Calculated properties

Calculations on BaLaCuTeSe2 [Pnma] with r2SCAN+rVV10 yield a V/N of 27.9 Å3/atom.